First-principles data

harmonic transition-state theory on rev-vdW-DF2 predicts that the reaction NH₃* + O* → NH₂* + OH* on the Al/Co-terminated CoAl(110) surface (remark: this method missed its lab check on barriers; a lower minimum lies just before the saddle) has a log10 of the forward rate constant in s⁻¹ (200 °C, per site at unit coverages) of 4.1, a log10 of the forward rate constant in s⁻¹ (300 °C, per site at unit coverages) of 5.6 and a log10 of the forward rate constant in s⁻¹ (400 °C, per site at unit coverages) of 6.6. harmonic transition-state theory on rev-vdW-DF2 predicts that the reaction Ru(acac)3* → Ru(CH3C(O)CC(CH3)O)(acac)2* + H* on Al-terminated RuAl(100) (acac: acetylacetonate) (remark: this method missed its lab check on barriers; a much lower path may exist) has a log10 of the forward rate constant in s⁻¹ (200 °C) of -7.6, a log10 of the forward rate constant in s⁻¹ (300 °C) of -4.4, a log10 of the forward rate constant in s⁻¹ (400 °C) of -2.1 and a log10 of the reaction probability per collision from the gas (300 °C) of 0.0. harmonic transition-state theory on optB88-vdW//rev-vdW-DF2 predicts that the reaction Rh(hfac)(CO)2* → Rh(CO)2* + hfac* on Rh(111) (hfac: hexafluoroacetylacetonate) (remark: the same calculation in rev-vdW-DF2 missed its lab check on barriers) has a log10 of the forward rate constant in s⁻¹ (200 °C) of 3.6, a log10 of the forward rate constant in s⁻¹ (300 °C) of 5.2, a log10 of the forward rate constant in s⁻¹ (400 °C) of 6.4, a log10 of the backward rate constant in s⁻¹ (300 °C, per site at unit coverages) of 7.3 and a log10 of the reaction probability per collision from the gas (300 °C) of 0.0. harmonic transition-state theory on optB88-vdW//rev-vdW-DF2 predicts that surface decomposition of Hf(CH₂)* to Hf* + CH₂* on the mixed Hf/N termination of HfN(100) (remark: the same calculation in rev-vdW-DF2 missed its lab check on barriers; the program warned about an electronic state) has a log10 of the forward rate constant in s⁻¹ (200 °C) of -8.0, a log10 of the forward rate constant in s⁻¹ (300 °C) of -4.4, a log10 of the forward rate constant in s⁻¹ (400 °C) of -1.9 and a log10 of the backward rate constant in s⁻¹ (300 °C, per site at unit coverages) of 8.9. harmonic transition-state theory on rev-vdW-DF2 gives the dissociation step H₂(a) → 2 H(a) over Mo(110) with an adlayer of 4.5 N(CH₃)₂ per nm² (periodic surface cell of 1.12 square nanometres) (remark: this method missed its lab check on clean surfaces' barriers; it may split as it lands; the layer rearranges into a higher form than its reference, and a lower one may exist; no saddle, as the path falls straight to the products) a log10 of the forward rate constant in s⁻¹ (200 °C) of 10.5, a log10 of the forward rate constant in s⁻¹ (300 °C) of 10.4 and a log10 of the forward rate constant in s⁻¹ (400 °C) of 10.3. harmonic transition-state theory on rev-vdW-DF2 predicts that the CH₃OH* fragmentation step giving CH₃* + OH* on an Ru(0001) slab (remark: this method missed its lab check on barriers) has a log10 of the forward rate constant in s⁻¹ (200 °C) of -3.3, a log10 of the forward rate constant in s⁻¹ (300 °C) of -0.3, a log10 of the forward rate constant in s⁻¹ (400 °C) of 1.8, a log10 of the backward rate constant in s⁻¹ (300 °C, per site at unit coverages) of -9.2 and a log10 of the reaction probability per collision from the gas (300 °C) of -10.2. harmonic transition-state theory on rev-vdW-DF2 predicts that the elementary step H₂* + I* → HI* + H* on Al₃Sc(111) with mixed Al/Sc termination (remark: this method missed its lab check on barriers; a lower path, on which other bonds change too, may exist) has a log10 of the forward rate constant in s⁻¹ (200 °C, per site at unit coverages) of -3.0, a log10 of the forward rate constant in s⁻¹ (300 °C, per site at unit coverages) of -0.3, a log10 of the forward rate constant in s⁻¹ (400 °C, per site at unit coverages) of 1.6 and a log10 of the backward rate constant in s⁻¹ (300 °C, per site at unit coverages) of 10.4. harmonic transition-state theory on optB88-vdW//rev-vdW-DF2 predicts that Mo(HI)(NH)* → Mo(NH)* + HI* on the Mo/N-terminated β-Mo₂N(001) surface (remark: the same calculation in rev-vdW-DF2 missed its lab check on barriers) has a log10 of the forward rate constant in s⁻¹ (200 °C) of 9.2, a log10 of the forward rate constant in s⁻¹ (300 °C) of 9.9 and a log10 of the forward rate constant in s⁻¹ (400 °C) of 10.3. harmonic transition-state theory on r2SCAN+rVV10//rev-vdW-DF2 predicts that the loss of one H atom from adsorbed CH₃CH₂C to the Co(0001) surface, leaving CH₃CHC* and H* (remark: the same calculation in rev-vdW-DF2 missed its lab check on barriers) has a log10 of the forward rate constant in s⁻¹ (200 °C) of 7.8, a log10 of the forward rate constant in s⁻¹ (300 °C) of 8.7, a log10 of the forward rate constant in s⁻¹ (400 °C) of 9.3 and a log10 of the backward rate constant in s⁻¹ (300 °C, per site at unit coverages) of 7.3. harmonic transition-state theory on RPBE//rev-vdW-DF2 gives the reaction Rh(C2H4)2(Cp)* → Rh(cyclo[CCHCHCHCH])(C2H4)2* + H* on Al/Rh-terminated RhAl(110) (remark: the reactant is unbound in this method, so this means little) a log10 of the forward rate constant in s⁻¹ (200 °C) of 5.4, a log10 of the forward rate constant in s⁻¹ (300 °C) of 6.7 and a log10 of the forward rate constant in s⁻¹ (400 °C) of 7.5. harmonic transition-state theory on r2SCAN+rVV10//rev-vdW-DF2 predicts that the loss of one O atom from adsorbed CH₃O to the Ir(111) surface, leaving CH₃* and O* (remark: the same calculation in rev-vdW-DF2 missed its lab check on barriers) has a log10 of the forward rate constant in s⁻¹ (200 °C) of -2.0, a log10 of the forward rate constant in s⁻¹ (300 °C) of 0.6, a log10 of the forward rate constant in s⁻¹ (400 °C) of 2.5 and a log10 of the backward rate constant in s⁻¹ (300 °C, per site at unit coverages) of -4.6. harmonic transition-state theory on rev-vdW-DF2 predicts that the reaction cyclo[CH2CH2CHCHCH2CHCHCH]* + O* → cyclo[CH2CHCHCH2CHCHCHCH]* + OH* on Cu(111) (remark: this method missed its lab check on barriers) has a log10 of the forward rate constant in s⁻¹ (200 °C, per site at unit coverages) of 8.4, a log10 of the forward rate constant in s⁻¹ (300 °C, per site at unit coverages) of 9.2, a log10 of the forward rate constant in s⁻¹ (400 °C, per site at unit coverages) of 9.8 and a log10 of the backward rate constant in s⁻¹ (300 °C, per site at unit coverages) of 6.6.